At the r²SCAN+rVV10 level, WTi2C3 (space group Amm2) shows a density of states N(E) averaged over approximately E_F ± 0.2 eV of 0.608 states/eV per atom.

At the AM05 level, CuAl7 (space group P4/mmm) (on the lattice of AgAl7) (remark: doubtful) shows a density of states N(E) averaged over approximately E_F ± 0.2 eV of 0.372 states/eV per atom.

According to PBEsol, half-Heusler TiPdGe ((110) plane strained biaxially by +1.5%) has a calculated band gap E_g of 0.6 eV.

According to HSE12s, RhPSe (space group P213) (pressurized to 10 GPa) (remark: without LO-TO splitting) has a highest-frequency Γ mode without LO–TO splitting of 446 cm⁻¹.

At the PBEsol level, W3MoRu2 (space group Cmmm) (remark: without LO-TO splitting) shows a highest-frequency Γ mode without LO–TO splitting of 250 cm⁻¹.

At the SOGGA11 level, Li2NaAuO (space group P4/mmm) shows a Debye characteristic temperature from elastic data of 300.7 K.

At the SevenNet-0 (machine-learned potential) level, ZrPt8 (space group I4/mmm) shows a ΔE_f of -0.5 eV per atom.

At the PBEsol level, NbRh2Hg (space group I4/mmm) ((001) plane strained biaxially by +2%) shows a lowest optical-branch frequency at the BZ center (negative for an imaginary mode) of 97.80 cm⁻¹.

At the PBEsol level, Zr3Au2Ga (space group P4/mmm) shows a lowest optical-branch frequency at the BZ center (negative for an imaginary mode) of 64.17 cm⁻¹, a basal-plane resistivity due to electron-phonon scattering at 300 K of 16.43 μΩ-cm, a phonon-induced electrical resistivity in the c direction at 300 K of 46.00 μΩ-cm, a λ_e-ph of 0.487 and an electron MFP at 300 K of 5.705 nm.

At the GW (G0W0 from r²SCAN) level, SrIn2Se4 (space group I422) (at the lattice parameters of CaIn2Se4) shows a calculated band gap E_g of 3.0 eV.

At the OFR2 level, GaBAsSb (space group Pmm2) (pressurized to 6 GPa) shows a cell volume per atom of 19 Å^3/atom.

According to PBEsol, chalcopyrite BeSiAs2 has a cell volume per atom of 19 Å^3/atom.

At the r2SCAN level, In2GaAsSb2 (space group P-4m2) shows a ΔE_f of -0.3 eV per atom.

At the rMS-RPBEl level, Ag2Cu (space group I4/mcm) shows a ΔE_f of 0.1 eV per atom.

According to PBEsol, Cd2Sn2S3Se (space group Cm) (remark: without LO-TO splitting) has a highest-frequency Γ mode without LO–TO splitting of 277 cm⁻¹.

At the LDA level, PF3 (space group Ama2) (pressurized to 1.5 GPa) shows a cell volume per atom of 14 Å^3/atom.